[DFT-r2SCAN] beta-KSiH3: density = 1.46 g/cm³, energy above competing phases = 40 meV/atom, cohesive energy = 2.69 eV/atom
[r2SCAN+rVV10] tetragonal CrRbF3 perovskite: density = 4.33 g/cm³, cohesive energy = 4.37 eV/atom
[r2SCAN+U] triclinic Cr7O12 (space group #2): density = 4.84 g/cm³, energy above competing phases = 27 meV/atom, states at Fermi level = 0.13 per eV per atom
[DFT-r2SCAN] hexagonal Bi4Rh6Sr (space group #187): density = 11.65 g/cm³, energy above competing phases = 61 meV/atom, cohesive energy = 4.19 eV/atom, states at Fermi level = 0.51 per eV per atom
[DFT-r2SCAN] orthorhombic MnLi2Cl4 (space group #74): density = 2.44 g/cm³, energy above competing phases = -6 meV/atom, cohesive energy = 3.54 eV/atom
[DFT-PBE] SrGa4As4 (space group P-3m1): density = 4.99 g/cm³, energy above competing phases = 30 meV/atom, cohesive energy = 3.15 eV/atom, states at Fermi level = 0.003 per eV per atom
[DFT-PBE] C14 YMg2 (space group P63/mmc): density = 2.92 g/cm³, energy above competing phases = 2 meV/atom, cohesive energy = 2.49 eV/atom, states at Fermi level = 1.14 per eV per atom
[r2SCAN+D4] rhombohedral SbOCl9 (space group #146): density = 2.59 g/cm³, energy above competing phases = 166 meV/atom
[DFT-PBE] rhombohedral In2Co3S2 (space group #166): density = 6.99 g/cm³, energy above competing phases = -14 meV/atom, cohesive energy = 4.01 eV/atom, states at Fermi level = 0.83 per eV per atom
[DFT-r2SCAN] orthorhombic FeBaH8 (space group #38): density = 3.39 g/cm³, energy above competing phases = 60 meV/atom, cohesive energy = 2.72 eV/atom
[DFT-r2SCAN] rhombohedral Fe17Hf2 (space group #166): density = 8.76 g/cm³, energy above competing phases = 79 meV/atom, cohesive energy = 4.85 eV/atom, states at Fermi level = 0.56 per eV per atom
[DFT-r2SCAN] tetragonal V3N (space group #121): density = 6.58 g/cm³, energy above competing phases = 358 meV/atom, cohesive energy = 5.17 eV/atom, states at Fermi level = 0.88 per eV per atom [measured: V3N (phase not stated): density = 5.987 g/cm³ (X-ray density)]
[r2SCAN+U] monoclinic AlCoCa2O5 (space group #5): density = 3.87 g/cm³, energy above competing phases = 38 meV/atom
[DFT-PBE] rhombohedral NiSrF6 (space group #166): density = 4.19 g/cm³, energy above competing phases = -135 meV/atom, cohesive energy = 4.09 eV/atom
[DFT-r2SCAN] K3NaRu2O8 (space group P-3m1): density = 3.38 g/cm³, cohesive energy = 4.24 eV/atom
[DFT-r2SCAN] monoclinic AuAgTl2S2 (space group #15): density = 8.23 g/cm³, energy above competing phases = 23 meV/atom, cohesive energy = 3.01 eV/atom
[DFT-r2SCAN] Ti2AlC MAX phase (space group P63/mmc): density = 4.04 g/cm³, energy above competing phases = -13 meV/atom, cohesive energy = 5.94 eV/atom, states at Fermi level = 0.31 per eV per atom [measured: density = 4.1 g/cm³ (211 MAX phase)]
[r2SCAN+rVV10] rhombohedral GaF3: density = 4.73 g/cm³, cohesive energy = 4.37 eV/atom [measured: density = 4.47 g/cm³ (rhombohedral), cohesive energy = 4.35 eV per atom (heats of formation)]
[r2SCAN+rVV10] monoclinic Re2MoRbAs3 (space group #11): density = 7.74 g/cm³, cohesive energy = 4.86 eV/atom
[DFT-r2SCAN] orthorhombic IrCoP (space group #62): density = 12.06 g/cm³, cohesive energy = 5.40 eV/atom, states at Fermi level = 0.386 per eV per atom
[DFT-r2SCAN] Pr8Si4O17N2 (space group P1): density = 5.66 g/cm³
[DFT-r2SCAN] hexagonal ReCuO4 (space group #173): density = 3.60 g/cm³, cohesive energy = 5.20 eV/atom [measured: ReCuO4 (phase not stated): density = 5.7 g/cm³]
[DFT-r2SCAN] Be2(CO3)F2 (space group Cmm2): density = 1.96 g/cm³, energy above competing phases = 12 meV/atom, cohesive energy = 5.78 eV/atom
[DFT-r2SCAN] monoclinic SnHgCs2 (space group #5): density = 4.93 g/cm³, energy above competing phases = 33 meV/atom, cohesive energy = 1.59 eV/atom